Computed values

Compound & Space group & Case & Theory & Remark & Result \\
\hline
Ge2SnF8 & C2/m & O substituting for F (site 3 of 3), 1 in 24 & r2SCAN+rVV10 & - & net μ$_{spin}$ per cell 1 μB \\
monoclinic Mg$_{2}$Cd$_{3}$Te$_{5}$ & Cm, No. 8 & $\mathrm{Sb_{Cd}}$ (site 1 of 3), 1 in 9 & optPBE-vdW & - & net μ$_{spin}$ per cell 0.997 μB; largest atomic spin magnetic moment 0.270 μB \\
tetragonal FrLiPo & P4/nmm, No. 129 & $\mathrm{Cu_{i}}^{×}$, 24-atom cell & r2SCAN+D4 & - & net μ$_{spin}$ per cell 0.970 μB; largest atomic spin magnetic moment 0.454 μB \\
SiO2 & I-42d & Fe substituting for Si, 6.25% Fe & r2SCAN & - & net μ$_{spin}$ per cell 4 μB; largest atomic spin magnetic moment 3.101 μB \\
monoclinic NaAsS$_{2}$ & Cc, No. 9 & $\mathrm{Cl_{S}}$ (4-fold site), 1 in 16 & PBEsol+SOC & - & net μ$_{spin}$ per cell 0.996 μB; largest atomic spin magnetic moment 0.260 μB; maximum magnitude of the site-projected orbital moment 0.005 μB \\
orthorhombic Fr$_{2}$GeP$_{2}$ & Ibam, No. 72 & $\mathrm{V_{P}}^{×}$, 30-atom cell & r2SCAN & - & net μ$_{spin}$ per cell 1 μB; largest atomic spin magnetic moment 0.164 μB \\
rhombohedral Rb$_{4}$KH$_{5}$ & R$\bar{3}$m, No. 166 & $\mathrm{V_{H}}^{×}$ (site 2 of 3), 40-atom cell & r2SCAN+D4 & - & net μ$_{spin}$ per cell 1 μB; largest atomic spin magnetic moment 0.020 μB \\
cubic Hg$_{3}$Se$_{2}$Cl$_{2}$ & I2$_{1}$3, No. 199 & $\mathrm{P_{Se}}$, 1 in 8 & PBEsol & - & net μ$_{spin}$ per cell 0.998 μB; largest atomic spin magnetic moment 0.251 μB \\
Hf3FeRh2 & P4/mmm & Ag substituting for Rh, 1 in 8 & PBEsol & doubtful & net μ$_{spin}$ per cell 2.004 μB \\
monoclinic CaAlSiO$_{4}$F & C2/c, No. 15 & $\mathrm{Ge_{Al}}$, 1 in 6 & PBEsol+U & - & net μ$_{spin}$ per cell 1 μB; largest atomic spin magnetic moment 0.345 μB \\
rhombohedral In$_{7}$P$_{3}$As$_{4}$ & R3, No. 146 & $\mathrm{Si_{P}}$, 1 in 6 & HSE06 & doubtful & net μ$_{spin}$ per cell 0.250 μB; largest atomic spin magnetic moment 0.043 μB \\
triclinic KCN$_{6}$O$_{2}$ & P$\bar{1}$, No. 2 & $\mathrm{P_{C}}$, 1 in 4 & r2SCAN & - & net μ$_{spin}$ per cell 1 μB; largest atomic spin magnetic moment 0.153 μB \\
ilmenite CdSnO$_{3}$ & R$\bar{3}$, No. 148 & $\mathrm{Gd_{Cd}}$, 1 in 8 & GAM & doubtful & net μ$_{spin}$ per cell 6.957 μB; largest atomic spin magnetic moment 6.692 μB \\
MgCd3Te4 & I-42m & In substituting for Cd (site 1 of 2), 1 in 12 & r2SCAN & doubtful & net μ$_{spin}$ per cell 0.500 μB; largest atomic spin magnetic moment 0.130 μB \\
orthorhombic SbSeI & Pnma, No. 62 & $\mathrm{Te_{I}}$, 12.5% Te & r2SCAN+D3(BJ) & - & net μ$_{spin}$ per cell 0.999 μB; largest atomic spin magnetic moment 0.404 μB \\
YCu2O4 & C2/c & As substituting for O, 1 in 16 & r2SCAN & doubtful & net μ$_{spin}$ per cell 4.994 μB \\
wurtzite MgSe & - & $\mathrm{Rh_{Mg}}$, 1 in 24 & r2SCAN+rVV10 & - & net μ$_{spin}$ per cell 3 μB; largest atomic spin magnetic moment 1.855 μB \\
Ba2BiTaO6 & R-3 & Sr substituting for Ta, 1 in 4 & PBEsol & doubtful: the moment doesn't fit the electron count, so bands are partly filled on this k-mesh & net μ$_{spin}$ per cell 0.555 μB; largest atomic spin magnetic moment 0.059 μB \\
InGaAl4As6 & Cm & neutral As vacancy (site 2 of 6), 36-atom cell & r2SCAN & - & net μ$_{spin}$ per cell 1 μB; largest atomic spin magnetic moment 0.114 μB \\
rhombohedral BaFe$_{2}$B$_{2}$O$_{7}$ & R32, No. 155 & $\mathrm{Mn_{Fe}}$, 1 in 6 & PBEsol & not the ground state & net μ$_{spin}$ per cell 29 μB; largest atomic spin magnetic moment 3.684 μB \\
monoclinic In$_{2}$Ga$_{2}$AsSb$_{3}$ & Pm, No. 6 & $\mathrm{Te_{Sb}}$ (site 3 of 3), 1 in 12 & PBEsol & doubtful & net μ$_{spin}$ per cell 0.329 μB; largest atomic spin magnetic moment 0.024 μB \\
SnSi9 & I-4 & neutral Si interstitial, 30-atom cell & MS1 & doubtful: the moment doesn't fit the electron count, so bands are partly filled on this k-mesh & net μ$_{spin}$ per cell 0.591 μB; largest atomic spin magnetic moment 0.075 μB \\
hexagonal CuCNS & P6$_{3}$mc, No. 186 & $\mathrm{Pd_{Cu}}$, 1 in 8 & PBEsol+U & doubtful & net μ$_{spin}$ per cell 0.218 μB; largest atomic spin magnetic moment 0.093 μB \\
C3N & Cmmm & neutral N vacancy, 32-atom cell & r2SCAN+D4 & - & net μ$_{spin}$ per cell 3 μB \\